Simulation summary

Within DFT-PBEsol, a random distribution of S on the C sublattice of WC (tungsten monocarbide) (P-6m2) (c = 2.9/100 per lattice site, or 6% relative to C sites only) is found to have a minimum S–S nearest-neighbor distance of 4.13 Å, a shortest S–C distance of 2.80 Å, a shortest S–W distance of 2.27 Å, a minimum C–C nearest-neighbor distance of 2.80 Å, a shortest C–W distance of 2.14 Å and a minimum W–W nearest-neighbor distance of 2.75 Å.
Within DFT-PBEsol, a random distribution of S on the Al sublattice of RuAl (ruthenium monoaluminide) (Pm-3m) (c = 2.8/100 per lattice site, or 6% relative to Al sites only) is found to have a minimum S–S nearest-neighbor distance of 3.21 Å, a shortest S–Al distance of 2.92 Å, a shortest S–Ru distance of 2.31 Å, a minimum Al–Al nearest-neighbor distance of 2.78 Å, a shortest Al–Ru distance of 2.47 Å and a minimum Ru–Ru nearest-neighbor distance of 2.76 Å.